Computed values

Q: What does r2SCAN+rVV10 give for PuSn$_{2}$Sb in No. 123?
A: The 5p-projected electron count per Sn site in the occupied bands is 2.3, the barycentre of the filled part of the Sn 5p band referenced to the Fermi energy is -3.12 eV, the 5s-projected electron count per Sb site in the occupied bands is 1.5, the barycentre of the filled part of the Sb 5s band referenced to the Fermi energy is -9.36 eV, the 5p-projected electron count per Sb site in the occupied bands is 3.1 and the barycentre of the filled part of the Sb 5p band referenced to the Fermi energy is -3.13 eV.